DFT results

cubic titanium nitride (100)/rhombohedral strontium nitride iodide (10-14) stack
functional: r²SCAN+rVV10 with HSE06 band edges
remark: this method failed a lab check: a barrier's change between two metals on one substrate
electron barrier: 0.392 eV
hole barrier: 2.41 eV

P3121 Te(10-10) on P-62m CaP(10-10)
functional: r²SCAN+rVV10 with HSE06 band edges
valence offset (film less substrate): -0.00724 eV
conduction offset (film less substrate): -0.622 eV

bilayer with gallium selenide on top of BiBrTe
functional: HSE06 with r²SCAN's spin-orbit shift
computed lower sheet's gap: 1.41 eV
computed upper sheet's gap: 2.98 eV

orthorhombic CsS(101)/orthorhombic Y3TaO7(100) interface
functional: r²SCAN+rVV10
work of separation: 0.895 J/m²
shortest distance across: 2.82 Å
interface dipole: -0.470 eV

chalcopyrite magnesium germanium phosphide (110)/orthorhombic Na2PtO2(001) interface
functional: r²SCAN+rVV10
work of separation: 0.497 J/m²
shortest distance across: 2.05 Å
interface dipole: 1.61 eV

Ag(001) on Ga2O3(100) (β-gallia structure)
functional: r²SCAN+rVV10
remark: this method failed a lab check: a work of adhesion's change between two substrates
work of separation: 0.720 J/m²
work of adhesion (at most twice the metal's surface energy): 0.723 J/m²
contact angle: 116 degrees

bilayer with hafnium disulfide on top of MoTeSe
functional: r²SCAN+rVV10 with HSE06 band edges
remark: this method failed a lab check: barrier for holes
hole barrier from the lower sheet into the upper: 1.06 eV

molybdenum ditelluride monolayer supported on tungsten disilicide (110)
functional: r²SCAN+rVV10 with HSE06 band edges
remark: this method failed a lab check: a barrier's change between two contacts, against spectra
electron barrier: 0.562 eV
hole barrier: 0.814 eV

orthorhombic Na2PtO2(001)/cubic cadmium telluride (110) heterojunction
functional: r²SCAN+rVV10 with HSE06 band edges
valence offset (film less substrate): -0.358 eV
conduction offset (film less substrate): 1.54 eV

Fm-3m CaF2(111) on P213 RuSi(100), fit 2
functional: r²SCAN+rVV10 with HSE06 band edges
valence offset (film less substrate): -5.75 eV
conduction offset (film less substrate): 3.04 eV

trigonal barium zincate (0001)/rhombohedral boron subarsenide (01-12) heterojunction
functional: r²SCAN+rVV10 with HSE06 band edges
valence offset (film less substrate): -1.51 eV
conduction offset (film less substrate): -0.920 eV

tetragonal copper dialuminide (101)/orthorhombic RuGa2(111) interface, fit 2
functional: r²SCAN+rVV10
remark: this method failed a lab check: work of separation
work of separation: 2.94 J/m²

calcium fluoride (111) with an osmium(0001) overlayer
functional: r²SCAN+rVV10
remark: this method failed a lab check: a work of adhesion's change between two substrates
work of separation: 0.570 J/m²
work of adhesion (at most twice the metal's surface energy): 0.567 J/m²
contact angle: 148 degrees

L21 Co2TaGa
functional: DFT (r2SCAN)
magnetic moment: 0.50 μB/atom

P-1 Te3SeO8(001) on Pnna BiNbO4(110)
functional: r²SCAN+rVV10
work of separation: 0.465 J/m²
shortest distance across: 2.28 Å
interface dipole: 0.00969 eV

fcc silver(111)/wurtz-stannite Cu2CdSiSe4(010) interface
functional: r²SCAN+rVV10
shortest distance across: 2.57 Å
interface dipole: 0.0717 eV

Sr3Ti gate electrode on zirconia
functional: r²SCAN with HSE06 band edges
remark: a learned potential made the glass; doubtful
hole barrier: 4.36 eV

cubic silicon(111)/rhombohedral Al6Ge5(11-20) heterojunction
functional: r²SCAN+rVV10 with HSE06 band edges
valence offset (film less substrate): -0.269 eV
conduction offset (film less substrate): 0.0397 eV

P21/c MoO2(10-1) on C2/m Ca3V2O8(100)
functional: r²SCAN+rVV10 with HSE06 band edges
remark: this method failed a lab check: a barrier's change between two metals on one substrate
electron barrier: 1.68 eV
hole barrier: 3.32 eV

cubic lanthanum dihydride (110)/cubic rubidium chloride (110) stack
functional: r²SCAN+rVV10 with HSE06 band edges
remark: this method failed a lab check: a barrier's change between two metals on one substrate
electron barrier: 0.596 eV
hole barrier: 5.70 eV

titanium dioxide (112) (I41/amd)/cubic aluminum arsenide (110) heterojunction
functional: r²SCAN+rVV10 with HSE06 band edges
valence offset (film less substrate): -3.13 eV
conduction offset (film less substrate): -1.52 eV

X1-La2SiO5(010)/trigonal Mg4Ta2O9(0001) interface
functional: r²SCAN+rVV10
work of separation: 1.42 J/m²
shortest distance across: 1.92 Å
interface dipole: 0.344 eV

hexagonal zirconium(0001)/cubic indium arsenide (111)A interface
functional: r²SCAN+rVV10
shortest distance across: 2.59 Å
interface dipole: 0.0785 eV

orthorhombic Ba3P4(110)/cubic zinc sulfide (100) interface
functional: r²SCAN+rVV10
work of separation: 0.863 J/m²
shortest distance across: 2.25 Å
interface dipole: -1.65 eV